{"compound": "fluorite TbO2", "space_group": "Fm-3m", "system": "4f electrons treated as valence", "method": "r2SCAN+rVV10", "remark": "in its own antiferromagnetic order", "net spin moment [μB/atom]": 0.00}
{"compound": "SrFe12O19", "space_group": "P63/mmc", "method": "PBE0", "net spin moment [μB/atom]": 0.62, "measured": "saturation moment per atom = 0.625 μB (0 K, derived from saturation polarization)"}